Computed values

compound & symmetry & system & functional & electronic density of states near the Fermi level (within about 0.4 eV) [states/eV per atom] \\
\hline
tetragonal SnLa3O2 & I4/mmm & H_O defect, substitution level 1/10 & PBEsol & 0.502 \\
6H-RuBaO3 & P6_3/mmc & F_O defect (site 1 of 2), substitution level 1/18 & PBEsol & 0.640 \\